[DFT-HSE06] Ti4MnAu3 (P4/mmm), Zr substituting for Ti (13-fold site), 25% Zr (remark: doubtful: the cells may be in different spin or electronic states, so their differences needn't come from the stated change): spin polarization near EF = 2.82 %, net μ_spin per cell = 2.465 Bohr magnetons, maximum site-projected spin moment = 1.079 Bohr magnetons
[DFT-r2SCAN] HfZrTiS₆, chlorine substitutional on sulfur (next to 2 Hf and 1 Zr) in a sheet, dopant: Cl, 5.56%: thickness excluding van der Waals radii = 2.928 Å, average distance from the dopant site to its 3 nearest neighbors = 2.719 Å, relative change in area per atom = 0.321 %
[DFT-r2SCAN] CoAgAl₂ (P3̄m1, trigonal): D(E) averaged from about 0.2 eV below to about 0.2 eV above EF = 0.366 states/eV per atom, spin polarization near EF = -14.47 %, maximum site-projected spin moment = 1.168 Bohr magnetons
[DFT-r2SCAN] MgAgInSe3 (Cm), (010) surface, 4.2 Å film: electron affinity χ = 3.78 eV
[r2SCANh] MoInO₄ (P2₁/c, monoclinic) (remark: doubtful): calculated width of the largest electronic gap close to EF = 1.696 eV
[DFT-HSE06] Ta4Mo3 (I4/mmm), Hf substituting for Ta (14-fold site), 1 in 20 (remark: doubtful: it includes the strain energy of another functional's geometry): energy of substitution = 0.78 eV
[r2SCAN+D3(BJ)] CuBi (Pmma, orthorhombic): cell volume per atom = 21.4 Å3/atom
[DFT-PBEsol] KNaTa2O6 (Fm-3m), Li substituting for Na, 1 in 4: energy of substitution = 0.04 eV
[DFT-PBEsol] Ca2MgPd2 (Immm), (100) surface, 8.6 Å film: D(E) averaged from about 0.2 eV below to about 0.2 eV above EF = 0.511 states/eV per atom
[optB88-vdW] ordered PbSnSe₀.₅Te₁.₅ (P1, triclinic), chlorine substitutional on selenium, 1/4 substitution (remark: doubtful: it includes the strain energy of another functional's geometry): energy of substitution = -0.43 eV
[DFT-r2SCAN] Ni₄CuIn (F4̄3m, cubic), neutral vacancy on the nickel sublattice, 24-atom simulation cell: D(E) averaged from about 0.4 eV below to about 0.4 eV above EF = 0.810 states/eV per atom, spin polarization near EF = -30.91 %, maximum site-projected spin moment = 0.504 Bohr magnetons
[WC] TiMo₂NbC₄ (C2/m, monoclinic) (remark: doubtful: it includes the strain energy of another functional's geometry): E_f = -0.47 eV atom⁻¹
[PET-MAD-S 1.6 (machine-learned potential)] RhAsP (P1), neutral Rh-on-P antisite (site 2 of 2), 36-atom cell, from the pure elements: formation energy E_f = 2.50 eV
[BLYP] Fe3Co2Pt4 (C2/m), (001) surface, 15.0 Å film: net spin moment = 1.54 μ_B/atom
[DFT-HSE06] Pt₃In (P6₃/mmc, hexagonal), neutral vacancy on the indium sublattice, 24-atom supercell, In-rich conditions (remark: doubtful: it includes the strain energy of another functional's geometry): formation energy E_f = 3.99 eV
[SevenNet-l3i5 (machine-learned potential)] Nb₅Au (Cmmm, orthorhombic): cell volume per atom = 18.3 Å3/atom
[HSE06+D3] Zr3SSe5 (P31m), sheet, 2 layers: ionization energy = 6.30 eV
[r2SCAN+D3(BJ)-ATM] Ba₂In₃Ga₄Sn (C222, orthorhombic): D(E) averaged from about 0.4 eV below to about 0.4 eV above EF = 0.291 states/eV per atom
[PET-OMat-S (machine-learned potential)] Ni3Ti-type TiPd₃, strontium substitutional on titanium (site 2 of 2), 1/12 substitution: energy of substitution = 1.16 eV
[BLYP] Ir8Rh2Co (C2/m): net spin moment = 0.09 μ_B/atom
[DFT-r2SCAN] CaMg₅Sn₆, thin film exposing the (010) face, thickness ≈ 14 Å, indexed as {110} in the underlying tetragonal cell, Zn substituted for the outermost Mg: E_vac − EF = 4.19 eV
[DFT-PBEsol] AlB2P2As (I-4m2): bulk modulus B = 124 GPa
[DFT (LDA)] TaCoSi (F4̄3m, cubic), molybdenum substitutional on tantalum, 1/8 substitution: calculated width of the largest electronic gap close to EF = 0.901 eV, calculated ε(lowest unoccupied) − ε(highest occupied) = 0.000 eV
[DFT-HSE06] NaPrO₂ (I4₁/amd, tetragonal): calculated band gap Eg = 2.91 eV
[v2-sregTM] Al₂SiSe (I4̄2d, tetragonal), phosphorus substitutional on silicon, 1/8 substitution: calculated width of the largest electronic gap close to EF = 1.322 eV, calculated ε(lowest unoccupied) − ε(highest occupied) = 0.000 eV
[r2SCAN+rVV10] pyrochlore Lu₂Ti₂O₇ (Fd3̄m, cubic), gallium substitutional on titanium, 1/8 substitution: calculated width of the largest electronic gap close to EF = 2.987 eV, calculated ε(lowest unoccupied) − ε(highest occupied) = 0.000 eV
[DFT-r2SCAN] HfCoPt2 (P4/mmm), Au substituting for Pt, 12.5% Au: D(E) averaged from about 0.4 eV below to about 0.4 eV above EF = 0.384 states/eV per atom, spin polarization near EF = -65.88 %, net μ_spin per cell = 2.663 Bohr magnetons, maximum site-projected spin moment = 1.009 Bohr magnetons
[HISS] KMoPO₅Cl (P4/nmm, tetragonal), (100) slab, 6.4 Å thick film: ionization energy = 7.15 eV
[DFT-HSE06] AgAl₆ (I4/mmm, tetragonal) (remark: doubtful: it includes the strain energy of another functional's geometry): E_f = 0.00 eV atom⁻¹
[DFT-PBEsol] MnPd₁₂Sb₃ (P4/mmm, tetragonal): D(E) averaged from about 0.4 eV below to about 0.4 eV above EF = 0.455 states/eV per atom, spin polarization near EF = -1.72 %, maximum site-projected spin moment = 4.067 Bohr magnetons
[DFT-PBEsol] Ti₄MnCo₅ (P4/mmm, tetragonal), (110) slab, 6.2 Å thick film: average nearest-neighbor distance = 2.433 Å, slab thickness d between the centres of the outermost atoms = 4.300 Å, min. internuclear distance = 2.335 Å
[DFT-HSE06] PbAl₂ZrO₆ (P3̄m1, trigonal), (101̄0) slab, 11.9 Å thick film: calculated band gap Eg = 3.12 eV